[DFT (PBEsol)] lanthanum scandium aluminum oxide LaScAl₂O₆ [#155]: electron effective mass m* = 2.06 m_e
[DFT (PBE)] rutile stannic oxide [#136]: electron effective mass m* = 0.16 m_e; vs experiment: electron mass = 0.3 m_e (density-of-states)
[DFT (PBEsol)] strontium calcium titanium oxide SrCaTi₂O₆ [#123]: electron effective mass m* = 0.54 m_e
[GLLB-SC] magnesium zinc selenide MgZn₂Se₃ [#44], uniaxial strain ε = +4.5% along [001]: electron effective mass m* = 0.16 m_e
[PBE+D3(BJ)] Mo₄Se₅Te₃ [#156]: electron effective mass m* = 0.58 m_e
[AM05] CaZnPI [#160]: electron effective mass m* = 0.48 m_e
[DFT (PBE)] BaSrZrTiO₆ [#82]: electron effective mass m* = 0.65 m_e
[PBEsol+D3] orthorhombic ZnSiN2 [Pna21], +1% biaxial strain in the (001) plane: electron effective mass m* = 0.32 m_e
[rSCAN] HfSn₂GeO₈ [#8]: electron effective mass m* = 0.33 m_e
[DFT-LDA] rubidium potassium vanadium oxide Rb₂KVO₈ [#121]: electron effective mass m* = 3.25 m_e
[DFT (PBE)] pyrochlore silver tantalate, +2.4% (110) biaxial strain: electron effective mass m* = 0.41 m_e
[DFT (PBE)] KAuO2 [Cmcm], -1% uniaxial strain along [001] (remark: doubtful: the k-points may have missed a band edge, or a crossing of bands): electron effective mass m* = 1.25 m_e